First-principles data

Formula	Symmetry	Case	Method	Computed direct band gap [eV]	expt.
K₂PtSeS	Pmmm, orthorhombic	-2.4% equibiaxial strain in (001)	PBE0@PBE	3.353	-
InAl₃P₂As₂	Pmm2, orthorhombic	+3% equibiaxial strain in (010)	PBEsol	1.087	-
ScTaO4	P-4m2	on the lattice of YTaO4	GW (G0W0@PBE)	4.035	-
Cs4NaLiSb2Cl12	I4/mmm	-2% uniaxial strain along [001]	PBEsol	1.160	-
CuInCl₄	P2/m, monoclinic	at p = 8 GPa	B3LYP	2.686	-
In₃GaSe₄	P3m1, trigonal	ε = +2.4% along [11̄00], all other strain components zero	HSE06@PBE	0.724	-
AgI	-	nanosheet	HSE06	3.209	-
CsCl-type CsAu	Pm3̄m, cubic	-	LDA	1.516	-
rock salt NaF	Fm3̄m, cubic	+1% equibiaxial strain in (001)	HSE06@PBE	8.631	unstrained NaF (NaCl structure, Fm-3m): band gap 11.6 eV
Mg₃ZnO₄	Pm3̄m, cubic	+1.5% shear, axes [001] and [110]	revPBE+U+D4	3.490	-
WMo3Se8	P-6m2	+1% biaxial strain in the (0001) plane	PBE0@PBE	2.505	-
ZrSiC₂	P3m1, trigonal	-	GLLB-SC	1.601	-
CdI2-type SiS₂	-	-	GW (G0W0@PBE)	2.989	-
Sn₂Cd₄Se₃Te₃	P3m1, trigonal	-	HSE06@PBE	1.024	-
alpha-Al2O3	R-3c	-	WC	5.929	band gap 8.7 eV (hR10, ceramic, >99% purity)
Al₃As₂Sb	I4̄m2, tetragonal	-	HSE03	1.738	-